gas-phase dissociative electron attachment e⁻ + Mo(NtBu)Me → Mo(NtBu) + CH3⁻ / ωB97M-V//ωB97X-D3(BJ) (remark: not checked against measurements; a ground state's spin is unsure) / thermochemical threshold at 0 K 2.80 eV
gas-phase reaction AlMe2(dmp) → AlMe2 + dmp, dmp: 3-dimethylaminopropyl / a collision-limit estimate on ωB97M-V//PBE0-D3(BJ) (remark: not checked against measurements) / upper-bound log10 k(p→∞) at 200 °C, with k in s⁻¹ -27.3 / upper-bound log10 k(p→∞) at 300 °C, with k in s⁻¹ -18.9 / upper-bound log10 k(p→∞) at 400 °C, with k in s⁻¹ -13.0
a-WO<sub>3</sub> with 4.1 OH/nm² (W native oxide model), reaction O-H* + MoO2Cl2 → O-MoO2Cl* + HCl, simulation cell cross-section 1.46 nm² / optB88-vdW//r²SCAN+rVV10 (remark: not checked against measurements; one patch of a glass that a learned potential made) / ΔE<sub>r</sub> for non-interacting reactants going to non-interacting products, with the surface annealed -0.15 eV
Sc-terminated ScSi(010) surface with one Sc atom at 4.8 Å depth replaced by Ru, axes c < a < b / RPBE on rescaled rev-vdW-DF2 geometries (remark: the same calculation in rev-vdW-DF2 missed its lab check on pure metals; run without spin, though it may be magnetic) / substitutional formation energy E<sub>form</sub> (Ru supplied by solid ruthenium, Sc removed to solid scandium) 1.66 eV
Hf<sub>2</sub>Si<sub>2</sub>O<sub>5</sub>N<sub>2</sub> glass, reaction Hf-O + H2O → Hf-OH + H-O of one molecule with one Hf-O bond, at one representative 2.11 Å Hf–O bond, attacked Hf coordinated by 4 O and 2 N, leaving O by 1 Si and 2 Hf at 97° and 100° to that bond / r²SCAN+rVV10 (remark: a learned potential made the glass; other bonds change too) / zero-point contribution to the precursor-state energy (referenced to the gas-phase molecule and pristine glass) 0.09 eV
splitting of NiO(CH<sub>2</sub>CHCH<sub>2</sub>)* into co-products NiO* and CH<sub>2</sub>CHCH<sub>2</sub>* on the (111) face of nickel / r²SCAN+rVV10//rev-vdW-DF2 (remark: this method puts whole depositions too far uphill) / reaction energy with each species adsorbed separately 0.44 eV
dissociation step *CH<sub>3</sub>C → *CH<sub>3</sub> + *C on the Al-terminated (110) facet of Al<sub>3</sub>Ta / rev-vdW-DF2 (remark: this method missed its lab check) / forward barrier E<sub>a</sub>,fwd, referenced to the adsorbed reactant 1.97 eV
amorphous HfO<sub>2</sub> surface with an OH density of 6.7 nm⁻², reaction O-H* + HfCp2Me2 → O-Hf(C5H5)Me2* + CpH (HfCp2Me2 = bis(cyclopentadienyl)dimethylhafnium) at a full inhibitor layer of aniline (bound by aniline + OH* → C6H6N* + H2O; 4.2 per nm²), simulation cell cross-section 1.19 nm² / ωB97M-V//r²SCAN+rVV10 (remark: not checked against measurements; from a constrained structure, not a true saddle; one patch of a glass that a learned potential made) / E<sub>TS</sub> − E(separated reactants) 5.03 eV / activation energy E<sub>a</sub> referenced to the adsorbed state 5.84 eV / shift of the transition-state energy by the inhibitor, inhibited less uninhibited surface, each at its best site 4.99 eV
bare (111)-oriented copper surface, ordered monolayer of the phosphonic acid C12H11O3P (R-PO(OH)2 → RPO3H* + ½ H2, R = biphenyl-4-yl), packing density 5.21 molecules/nm², 2 per supercell / rev-vdW-DF2 (remark: this kind of calculation missed its lab check) / monolayer thickness (top atom of the uncoated surface to top atom of the molecules, excluding H) 11.4 angstrom
amorphous SiO2 with 4.1 Si-CH3 per nm², intact adsorbed Zr(NEtMe)4, coverage 0.69 per nm² / r²SCAN on r²SCAN+rVV10 geometries (remark: one small patch, and a learned potential made the glass) / E<sub>vac</sub>(with adsorbate) − E<sub>vac</sub>(without adsorbate) 0.10 eV
an O vacancy with 2 N in place of 2 O beside it near the interface of amorphous SiO2 on amorphous InGaZnO4, 1.3 Å into the amorphous InGaZnO4 from interface 1 / DFT (r2SCAN) (remark: one site in one model; one charge is only metastable; the same calculation in HSE06 missed its lab check) / ε(0/-2) − E<sub>VBM</sub>, a-InGaZnO<sub>4</sub> 2.57 eV
Si<sub>3</sub>Ge in the P-4m2 structure with 12.5% Sn occupancy of the Ge sublattice (1.5×10²¹ cm⁻³), chemically ordered alloy, periodic neutral impurities, r2SCAN lattice of the undoped host, spin-orbit coupling neglected / LAK on r²SCAN geometries (remark: the same calculation in HSE06 missed its lab check) / calculated doping-induced band gap change between the host-like band edges -0.075 eV
gas-phase reaction Ca(OiPr)2 → CaH(OiPr) + Me2CO / CCSD(T)//PBE0-D3(BJ) (remark: not checked against measurements) / ΔH(298 K) of reaction 217.0 kJ/mol
orthorhombic titanium disilicide (space group Fddd, No. 70), substitutional Ga on the Ti site (GaTi) / optB86b-vdW on r²SCAN geometries (remark: not checked against measurements) / dissolution energy of Ga with elemental bulk Ga and Ti as reference states 3.84 eV
SiH<sub>2</sub>OC(CH<sub>3</sub>)(CHC(CH<sub>3</sub>)(O))* → SiH<sub>2</sub>* + acac* on Ir(211), acac: acetylacetonate / harmonic transition-state theory on r²SCAN+rVV10//rev-vdW-DF2 (remark: the same calculation in rev-vdW-DF2 missed its lab check on barriers; a pose with a barely broken bond is lower; the saddle has no imaginary mode on a rigid slab; the barrier may be too low, as DFT didn't follow the whole path) / log10 of the forward rate constant in s⁻¹ at 200 °C 6.0 / log10 of the forward rate constant in s⁻¹ at 300 °C 7.2 / log10 of the forward rate constant in s⁻¹ at 400 °C 8.0
Cl substitution for Ni at the (110) TB in MnP-type NiSi, Ni substitutional site, 2.6 Å off the boundary plane, 1 solute/0.68 nm² / DFT (r2SCAN) (remark: not checked against measurements; the solute relaxes over 1 Å off that site) / segregation energy relative to a substitutional site in bulk NiSi (negative = favorable segregation) -0.55 eV
gas-phase reaction Y(acac)3 → Y(acac)2 + acac, acac: acetylacetonato / a collision-limit estimate on r²SCAN-D4//PBE0-D3(BJ) (remark: not checked against measurements; the functionals disagree widely) / upper-bound log10 k(p→∞) at 200 °C, with k in s⁻¹ -31.1 / upper-bound log10 k(p→∞) at 300 °C, with k in s⁻¹ -22.0 / upper-bound log10 k(p→∞) at 400 °C, with k in s⁻¹ -15.6
first intermediate in the aqueous cleavage of the Sn-O bond of Sn(OH)2F-OSn(OH)3 (a cluster model of SnO2) by HF with H3O⁺, 3 further explicit waters, etchant at 1 mol/L, its parts already together, a path on which the metal first binds the new group; at this point: with the bond whole and a new group other than water on the metal / ωB97M-V/SMD//B3LYP-D4 / Wiberg bond index of the Sn–O bond to the leaving group 0.42 / IAO-derived charge of the tin center 2.08 e / IAO partial charge of the leaving oxygen atom -0.85 e
bare Mo(110), reaction [C4H7O]* + Hf(NMe2)4 → NMe2* + [C4H7O]Hf(NMe2)3* (Hf(NMe2)4 = tetrakis(dimethylamido)hafnium) at a full inhibitor layer of butanal (bound by butanal → C4H7O* + ½ H2; 5.9 per nm²), 1.54 nm² cell, gas at 10 Pa / transition-state theory on optB88-vdW//r²SCAN+rVV10 (remark: not checked against measurements; from a constrained structure, not a true saddle; with estimated vibrations) / log10[k(250 °C)/s⁻¹] for the adsorbed precursor state reacting -43.2
orthorhombic ordered Hf<sub>0.5</sub>Zr<sub>0.5</sub>O<sub>2</sub> (space group Cmmm, No. 65), substitutional Ge on the Hf site (GeHf) / DD-RSH-CAM / minimum Ge–O interatomic distance in charge state -2 2.18 angstrom / Ge off-site displacement, q = -2 0.03 angstrom
CH3CNCH2 adsorbed on Al-terminated θ-CuAl2(001) / rev-vdW-DF2 (remark: this method missed its lab check) / reaction energy to form it from the gases CH<sub>4</sub>, NH<sub>3</sub> and H<sub>2</sub> 2.58 eV
ruthenium (0001) bearing a complete H adlayer in the fcc positions, Ru atom (in HO4Ru; bonded to 4 O) of reacted RuO4 (turned into HO4Ru (with H from the slab, on Ru)), surface concentration Γ = 0.99 nm⁻² / r²SCAN ΔSCF on r²SCAN+rVV10 geometries (remark: its lab check passed, but had no case like this; other products may be lower; less sure for a transition metal in a compound) / Ru 3d5/2 binding energy (referenced to the Fermi level, calibrated to one measured line) 282.83 eV / Ru 3d5/2 relative binding energy (substrate line set to zero) 2.84 eV / Ru 3d5/2 CLS in the initial-state approximation, relative to the substrate peak 2.76 eV / screening component of the substrate-referenced ruthenium 3d5/2 binding-energy shift 0.08 eV
amorphous In-Ga-Zn oxide (In:Ga:Zn = 2:3:1), O atom (bonded to 3 In and 1 Zn; 2.96 Å from the defect) at an O vacancy holding one H (charge +1; as H on metal; the missing O was bonded to 1 In and 2 Ga; nearest metals Ga at 2.0 Å, In at 2.0 Å, Ga at 2.4 Å, Ga at 3.5 Å and Zn at 3.5 Å) / DFT (r2SCAN) (remark: such values missed their lab check; a learned potential made the glass) / nuclear quadrupole coupling constant C_Q of ¹⁷O 1.21 MHz / EFG tensor asymmetry 0.46
bare (110)-oriented tungsten surface, surface W atom (bonded to 10 W, and to 2 O of the adsorbate; 0.1 Å above the adsorbate-free surface's top heavy atom) beside reacted H2O2 (split into 2 × OH (on W)), surface concentration Γ = 0.88 nm⁻² / r²SCAN on r²SCAN+rVV10 geometries (remark: other products may be lower) / ground-state q<sub>Bader</sub>(W) 0.34 e / Bader charge on W in the core-hole state, including the charge of the hole -0.18 e
gaseous TaF5(NH3), name: amminepentafluorotantalum / ωB97M-V//ωB97X-D3(BJ) / proportion of N 2p character in the vertically ionised molecular orbital 47 % / proportion of F 2p character in the vertically ionised molecular orbital 44 % / √⟨r²⟩ of the orbital emptied upon vertical ionization 1.9 angstrom
orthorhombic titanium monosilicide (space group Pnma, No. 62), suspended (001)-oriented film, 1.25 nm in thickness,, 20 atomic layers thick, each surface Si/Ti-terminated and cut 1.13 Å above the underlying Si/Ti layer, T = 300 K, current in the [010] direction / DFT (r2SCAN) (remark: not checked against measurements) / ballistic conductance per unit width at E − E<sub>F</sub> = -0.2 eV 5.85 G₀/nm / ballistic conductance per unit width at E − E<sub>F</sub> = -0.1 eV 5.94 G₀/nm / ballistic conductance per unit width at E − E<sub>F</sub> = +0.1 eV 5.11 G₀/nm / ballistic conductance per unit width at E − E<sub>F</sub> = +0.2 eV 4.99 G₀/nm
clean anatase-TiO<sub>2</sub>(101) slab, Br atom (bonded to Ti of the surface; accepting an H bond from O) of reacted HBr (split into Br (on Ti) and H (on O)), surface concentration Γ = 0.86 nm⁻² / HSE06 ΔSCF on r²SCAN+rVV10 geometries (remark: its lab check passed, but had no case like this; other products may be lower) / Br 3d5/2 binding energy (referenced to the vacuum level of the adsorbate-free surface, calibrated to one measured line) 73.63 eV
diamond cubic elemental silicon (space group Fd-3m, No. 227), defect pair of a substitutional Zn dopant and a substitutional Zn dopant (ZnSi–ZnSi), charge 0, spin 1, about D3d symmetry, nucleus: Si with 4 Si at 2.36 Å, 4.42 Å from the atom with the most spin, mean of 6 alike / hybrid DFT (HSE06) (remark: the ground state is unsure; probably depends on the cell's size; the isotropic part lacks core polarization) / ²⁹Si A-tensor principal component of least magnitude 0.38 MHz / intermediate-magnitude principal value of the ²⁹Si hyperfine tensor 1.03 MHz / ²⁹Si principal hyperfine coupling constant of largest magnitude 1.05 MHz
amorphous Ga-Zn-O with Ga:Zn = 1:5, O atom (bonded to 1 Ga and 2 Zn; 2.86 Å from the defect) at an O vacancy holding one H (charge +1; as H on metal; the missing O was bonded to 1 Ga and 2 Zn; nearest metals Ga at 1.9 Å, Zn at 2.0 Å, Zn at 2.6 Å, Zn at 2.8 Å and Zn at 2.9 Å) / LAK on r²SCAN geometries (remark: such values missed their lab check; a learned potential made the glass; includes a lasting rearrangement of the glass) / nuclear quadrupole coupling constant C_Q of ¹⁷O 3.48 MHz
Sc-doped, O-deficient tetragonal ZrO<sub>2</sub> (P42/nmc) with Sc on 6.25% of cation sites and compensating vacancies on 1.56% of O sites, Zr<sub>30</sub>Sc<sub>2</sub>O<sub>63</sub> SQS supercell, one configuration, matched to the polar phase's (111) plane at +3% biaxial strain, own lowest-energy orientation / r²SCAN+rVV10 (remark: not checked against measurements; the tetragonal cell is distorted, and is tetragonal only on average) / shortest axis of the pseudocubic unit cell 5.127 angstrom / middle pseudocubic lattice parameter 5.144 angstrom / longest pseudocubic lattice parameter 5.251 angstrom
V atom occupying the molybdenum site next to adsorbed atomic hydrogen in a single 2H-MoS<sub>2</sub> layer in vacuum / r²SCAN+rVV10 (remark: a lower bound, as the guest's own compounds aren't counted; not checked against measurements) / formation energy of the neutral defect in the Mo-rich limit, with V and H chemical potentials taken from bcc V and gaseous H<sub>2</sub> 0.27 eV / formation energy of the neutral defect in the S-rich limit, with V and H chemical potentials taken from bcc V and gaseous H<sub>2</sub> -2.50 eV
gas-phase reaction W(NtBu)2(OiPr)2 → W(NtBu)2(OiPr) + OiPr / a collision-limit estimate on r²SCAN-D4//PBE0-D3(BJ) (remark: not checked against measurements) / upper-bound log10 k(p→∞) at 200 °C, with k in s⁻¹ -25.1 / upper-bound log10 k(p→∞) at 300 °C, with k in s⁻¹ -17.0 / upper-bound log10 k(p→∞) at 400 °C, with k in s⁻¹ -11.3